{"formula": "reaction Ru(chd)(CO)3* → Ru(cyclo[CH2CHCHCHCHCH])(CO)3* + H* on Ru(10-15) precovered with 11.8 H per nm²", "case": "1.69 nm² cell, chd: 1,3-cyclohexadiene", "xc": "harmonic transition-state theory on rev-vdW-DF2", "remark": "this method missed its lab check on clean surfaces' barriers; may be too fast, as any rise to the separated fragments isn't counted", "log10 of the probability of reaction per impinging gas molecule at 300 °C, provided the layer does not block it": 0.0}
{"formula": "HCOOH* → HCOO* + H* on Mo(110) precovered with 3.6 PF3/nm²", "case": "supercell area of 1.12 nm²", "xc": "harmonic transition-state theory on r2SCAN+rVV10//rev-vdW-DF2", "remark": "the same calculation in rev-vdW-DF2 missed its lab check on clean surfaces' barriers; any barrier to entering the layer is left out", "log10 of the probability of reaction per impinging gas molecule at 300 °C, provided the layer does not block it": 0.0}